Simulation summary

- a free-standing (0001) film of 6 cation layers cut from wurtzite (P63mc) GaN, 2×2 cell, with 4 × (NH2⁻ added on the positive face and H⁺ added on the negative face) per 35 Å² cell: r²SCAN+rVV10 (remark: not checked against measurements; unsure, as the film's gap is nearly or fully closed in r2SCAN+rVV10; includes the effect of the field from its faces' net charge) surface excess energy per unit area relative to the parent crystal and gaseous NH3 at 0 K, averaged over both sides 0.678 J m-2, formation energy from bulk wurtzite (P63mc) and free NH3 molecules at 0 K 123.9 meV per cation, NH3 adsorption energy per pair of charges placed on the faces, relative to the clean slab (negative if exothermic) -3.101 eV
- diffusion of the interstitial B in bulk CsCl-type NiAl: RPBE (remark: not checked against measurements) E_m 0.17 eV